Computed values

| crystal | space group | system | method | remark | computed band gap [eV] | experimental value |
|---|---|---|---|---|---|---|
| PbMgO2 | P4/nmm, tetragonal | ε = +1.6% along [001], all other strain components zero | WC | - | 1.80 | - |
| rhombohedral Bi | - | at 1.5 GPa | DFT-PBE | - | 0.00 | Bi (R-3m) at ambient pressure: smallest direct gap = 0.01 eV (0 K, L-point gap of a semimetal, indirect band overlap) |
| NbBiTe4 | P2_1/m, monoclinic | at 3 GPa | rev-vdW-DF2 | - | 0.00 | - |
| LaSrRbTeO6 | F-43m, cubic | +0.8% (111) biaxial strain | HSE06@PBE | doubtful: the cells may differ in a second way, such as a distortion that only some of them made, so their differences needn't come from the stated change | 4.84 | - |
| antifluorite PbMg2 | - | - | DFT-r2SCAN | - | 0.25 | - |
| 3R graphite (C) | - | - | rev-vdW-DF2 | - | 0.00 | C (phase not stated): band gap = 5.5 eV (293 K, insulating carbon) |
| ZnCd2MgTe4 | Cm, monoclinic | - | GLLB-SC | - | 1.89 | - |
| OsTiP | P-62m, hexagonal | -3% (10-10) biaxial strain | DFT-PBE | - | 0.00 | unstrained OsTiP (C22 (Fe2P type), P-62m): band gap = 0 eV (a metal, no gap) |
| Ag2IBr | P4/mmm | - | DFT-HSE06 | - | 1.72 | - |
| W2MoS6 | - | sheet, -1% biaxial strain in its plane | DFT-PBE | - | 1.88 | - |
| ZnPbS2 | P-6m2, hexagonal | cell parameters taken from SnZnS2 | DFT-HSE06 | - | 1.64 | - |
| layered LiCoO2 | R-3m | +0.5% uniaxial strain along [0001] | GW (G0W0@PBE) | - | 1.89 | - |
| Ti4Co5Pt | P4/mmm | - | DFT-PBE | - | 0.00 | - |
| W2AgLaO8 | C2/m, monoclinic | -1% (001) biaxial strain | PW91 | - | 2.81 | - |
| GeBiSbS4 | - | sheet | DFT-HSE06 | - | 0.47 | - |
| MgAgZn2 | Fm-3m | at 12 GPa | DFT-PBEsol | - | 0.00 | - |